reaction AlH2(dmap)* → AlH(dmap)* + H* on Al/Cu-terminated η2-CuAl(001) (axes b < c < a), dmap: 1-dimethylamino-2-propoxide
functional: r2SCAN+rVV10//rev-vdW-DF2
remark: the same calculation in rev-vdW-DF2 missed its lab check
Ea from the adsorbed reactant: 0.88 eV
ETS relative to the gas-phase reactant: -2.14 eV

SiClI(ads) → SiCl(ads) + I(ads) on NiSi(010) (Ni/Si termination, b < a < c)
functional: RPBE//rev-vdW-DF2
Ea from the adsorbed reactant: 0.25 eV

reaction Ru(C6H6)(chd)* → Ru(C6H6)* + chd* on Al-terminated RuAl(100) precovered with 6.2 CH3 per nm², 1.61 nm² cell, chd: 1,3-cyclohexadiene
functional: optB88-vdW//rev-vdW-DF2
remark: the same calculation in rev-vdW-DF2 missed its lab check on clean surfaces' barriers; the path may rise further; only an estimate, as no saddle converged; further bonds break past the saddle
Ea from the adsorbed reactant: 4.57 eV
ETS relative to the gas-phase reactant: 3.58 eV

cleavage of CH3CHCH3* into CH3CCH3* and H* on the Al/Cu-terminated (101) surface of θ-phase CuAl2
functional: r2SCAN+rVV10//rev-vdW-DF2
remark: the same calculation in rev-vdW-DF2 missed its lab check
Ea from the adsorbed reactant: 1.21 eV

decomposition of surface-bound CHCCHCCHO to surface-bound CHCCHCCO and hydrogen adatom on Rh(100)
functional: RPBE//rev-vdW-DF2
Ea from the adsorbed reactant: 0.60 eV

CH3CH2OH* → CH3CH2O* + H* on Ru(0001) with 2.9 trimethylenemethane units per nm² preadsorbed, 1.02 nm² cell, tmm: trimethylenemethane
functional: r2SCAN+rVV10//rev-vdW-DF2
remark: the same calculation in rev-vdW-DF2 missed its lab check on clean surfaces' barriers
Ea from the adsorbed reactant: 0.64 eV
activation barrier for the back reaction starting from separately adsorbed products: 1.29 eV
ETS relative to the gas-phase reactant: 0.27 eV

reaction Ni(CH2CHCH2)(Cp)* → Ni(cyclo[CCHCHCHCH])(CH2CHCH2)* + H* on Ni-terminated δ-Ni2Si(100) (axes b < a < c) precovered with 7.6 H per nm², slab cell with a surface area of 1.05 nm²
functional: RPBE//rev-vdW-DF2
remark: the layer rearranges into a higher form than its reference, and a lower one may exist; an adsorbate's ring lies on the surface, and has nearly left its metal; DFT didn't follow the whole path; the reactant is unbound in this method, so this means little
Ea from the adsorbed reactant: 1.29 eV

the reaction MoO2F2* → MoO2F* + F* on Mo(110) precovered with 10.7 NH per nm², 1.12 nm² cell
functional: rev-vdW-DF2
remark: this method missed its lab check on clean surfaces' barriers; the layer rearranges into a higher form than its reference, and a lower one may exist; the barrier may be too high, as the path starts above the reactants' lowest state
Ea from the adsorbed reactant: 0.97 eV

the reaction IrCp(CO)2* → Ir(CO)2* + (Cp)* on Ir(100)
functional: optB88-vdW//rev-vdW-DF2
remark: the same calculation in rev-vdW-DF2 missed its lab check; an adsorbate's ring lies on the surface, and has nearly left its metal; it probably has a faster way to split
Ea from the adsorbed reactant: 0.64 eV

CH3NH2(ads) → CH3NH(ads) + H(ads) on Al-terminated NiAl(100)
functional: RPBE//rev-vdW-DF2
Ea from the adsorbed reactant: 0.92 eV
ETS relative to the gas-phase reactant: -0.01 eV

the reaction SiH3Cl* → SiH2Cl* + H* on Si-terminated PtSi(011) (axes b < a < c) precovered with 15.8 Si per nm², 1.58 nm² cell
functional: RPBE//rev-vdW-DF2
remark: the search may have missed a lower arrangement of the layer; the reactant is unbound in this method, so this means little
Ea from the adsorbed reactant: 0.57 eV

the reaction AlBr2I* → AlBrI* + Br* on Al-terminated D023-ZrAl3(110)
functional: RPBE//rev-vdW-DF2
Ea from the adsorbed reactant: 0.02 eV
ETS relative to the gas-phase reactant: -1.49 eV

CH3CHCH2N(CH3)CH3(ads) → CH3N(CH3)CH2CHCH2(ads) + H(ads) on Al-terminated Ni2Al3(10-11)
functional: optB88-vdW//rev-vdW-DF2
remark: the same calculation in rev-vdW-DF2 missed its lab check; the barrier may be too low, as DFT didn't follow the whole path
Ea from the adsorbed reactant: 1.51 eV

decomposition of adsorbed SiCl2(CH3)2 to adsorbed SiCl2CH3 and adsorbed CH3 on the Cu(111) surface
functional: RPBE//rev-vdW-DF2
remark: the reactant is unbound in this method, so this means little
Ea from the adsorbed reactant: 2.77 eV

the reaction cyclo[C(O)CH2CH2CCHCH2CH2CH]* → cyclo[C(O)CCH2CH2CHCCH2CH2]* + H* on Pt(111)
functional: RPBE//rev-vdW-DF2
Ea from the adsorbed reactant: 0.70 eV

decomposition of adsorbed Ta(NH)F5 to adsorbed Ta(NH)F4 and adsorbed F on the nitrogen-terminated (10-11) face of ε-TaN
functional: RPBE//rev-vdW-DF2
Ea from the adsorbed reactant: 0.01 eV